Calculated properties

Ga4P3As [Pm], neutral P vacancy (site 2 of 6), 32-atom cell, from the pure elements | HSE (remark: doubtful: it includes the strain energy of another functional's geometry) | formation enthalpy 3.47 eV
SnHf₂S₄Se₂ [#156], neutral Sn-on-Hf antisite (Sn_Hf) (next to 3 S and 3 Se), 36-atom cell, μ_i = μ_i(pure element) | HSE06+D3(BJ) (remark: doubtful: it includes the strain energy of another functional's geometry) | formation enthalpy 4.01 eV
Ru₂MnAs [#123], neutral As monovacancy (V_As), 32-atom cell, μ_i = μ_i(pure element) | PET-OMat-S (machine-learned potential) | formation enthalpy 1.44 eV
CdPb₄STe₄ [#2], neutral Cd self-interstitial (Cdᵢ), 30-atom cell, μ_i = μ_i(pure element) | r2SCAN+SOC (remark: doubtful: it includes the strain energy of another functional's geometry) | formation enthalpy 1.35 eV